Calculated properties

dissociation of adsorbed CH2CO into adsorbed CHCO and H on Ru(10-15)
functional: harmonic transition-state theory on rev-vdW-DF2
remark: this method missed its lab check on barriers
lg(k_fwd/s⁻¹) at 200 °C: 9.6
lg(k_fwd/s⁻¹) at 300 °C: 10.2
lg(k_fwd/s⁻¹) at 400 °C: 10.7
log10 of the reverse rate constant in s⁻¹ at 300 °C, per site at unit coverages: 5.4
log10 of the reactive sticking probability at 300 °C: 0.0

scission of surface-bound CC(O)O into surface-bound CO2 and a carbon adatom on Mo(321)
functional: harmonic transition-state theory on rev-vdW-DF2
remark: this method missed its lab check on barriers; the saddle has no imaginary mode on a rigid slab; the barrier may be too low, as DFT didn't follow the whole path
lg(k_fwd/s⁻¹) at 200 °C: 3.3
lg(k_fwd/s⁻¹) at 300 °C: 5.0
lg(k_fwd/s⁻¹) at 400 °C: 6.2
log10 of the reverse rate constant in s⁻¹ at 300 °C, per site at unit coverages: 4.7

the reaction CCH2CH2CCCHCHC* → CCH2CH2C* + CCHCHC* on Ir(111) precovered with 5.8 O per nm², 1.03 nm² cell
functional: harmonic transition-state theory on RPBE//rev-vdW-DF2
remark: the layer rearranges into a higher form than its reference, and a lower one may exist; the barrier may be too high, as the path starts above the reactants' lowest state
lg(k_fwd/s⁻¹) at 200 °C: -2.0
lg(k_fwd/s⁻¹) at 300 °C: 0.7
lg(k_fwd/s⁻¹) at 400 °C: 2.7

cyclo[BBB](ad) → BBB(ad) isomerization at the Rh(111) surface
functional: harmonic transition-state theory on optB88-vdW//rev-vdW-DF2
remark: the same calculation in rev-vdW-DF2 missed its lab check on barriers; the saddle has no imaginary mode on a rigid slab
lg(k_fwd/s⁻¹) at 200 °C: 12.7
lg(k_fwd/s⁻¹) at 300 °C: 12.7
lg(k_fwd/s⁻¹) at 400 °C: 12.8
log10(k_−1/s⁻¹), reverse step, T = 300 °C: 4.8